DFT results

tetragonal Pt2ScZn (space group No. 139) was studied in r²SCAN, where its resistivity at 300 K equals 7.7 μΩ cm.

Cs2SCl4IBr (space group I4mm) was studied in r²SCAN, where its formation energy equals -1.14 eV/atom.

Within PBEsol, orthorhombic Al3Bi2Ga2P3 (space group No. 44) is found to have a bulk modulus of 63 GPa.

Within PET-OMat-S (machine-learned potential), tetragonal BaEu4Na (space group No. 123) is found to have an elastic constant C44 of 11.38 GPa, a Poisson's ratio (Hill average) of 0.297, a longitudinal speed of sound in a polycrystal of 2.055 km/s, a transverse speed of sound in a polycrystal of 1.103 km/s and an elastic Debye temperature of 102.2 K.

Within PBEsol, Mg2Au2Al (space group C2/m) (remark: doubtful: the k-mesh, or the interpolation on it, may be too coarse) is found to have a highest zone-centre vibration of the computed cell of 361.9 cm⁻¹.

Within PBEsol, cubic Cu7Rh (space group No. 225) is found to have a bulk modulus of 182 GPa.

ScBi3Se6 (space group R3m) was studied in LDA, where its electron effective mass equals 0.16 m_e.

Cd4HgTe5 (space group Imm2) was studied in r²SCAN, where its electron effective mass equals 0.07 m_e.

Within B1WC, tetragonal NaPPtS4 (space group No. 140) is found to have a calculated smallest direct gap of 2.834 eV.

hexagonal SSeTlY (space group No. 187) (under uniaxial strain of -1.2% in the [0001] direction) was studied in HSE06 (remark: without LO-TO splitting), where its highest zone-center phonon equals 285 cm-1.

Within PET-OMAD-S (machine-learned potential), TaW2Ru (space group F-43m) is found to have a shear modulus (Hill average) of 108.0 GPa, a Young's modulus (Hill average) of 286.3 GPa, an elastic constant C11 of 392.7 GPa, an elastic constant C12 of 214.3 GPa, an elastic constant C44 of 122.7 GPa and a Poisson's ratio (Hill average) of 0.326.

Within r2SCAN+D3(BJ), trigonal As5P3 (space group No. 156) is found to have a volume of 23.3 Å³/atom.